Compound  System  Theory  Remark  Ruthenium 3d5/2 electron binding energy below the Fermi level after calibration against a single experimental peak [eV]  Ru 3d5/2 CLS relative to the substrate component [eV]
uncovered (0001) face of ruthenium  surface Ru atom (bonded to 9 Ru, and to C of the adsorbate; 0.1 Å above the adsorbate-free surface's top heavy atom) beside intact adsorbed hexafluoroacetylacetone (enol), adsorbate coverage of 0.99 per nm²  PBEsol ΔSCF on r2SCAN+rVV10 geometries  its lab check passed, but had no case like this  279.65  -0.35